RhPt2Zn6 (space group C2/m) | r²SCAN | colour CIELAB (L*): 81 | colour CIELAB (a*): 0.00 | colour CIELAB (b*): 7 | colour CIELAB (C*): 7
Mg2Ni3IrSi4 (space group P-4m2) | r²SCAN (remark: metallic, and in good metals electrons carry most of the heat) | bulk over shear modulus: 2.63 | longitudinal sound speed: 6.02 km/s | transverse sound speed: 3.03 km/s | mean sound speed: 3.39 km/s | Debye temperature: 419 K | minimum lattice thermal conductivity: 1.2 W/(m K)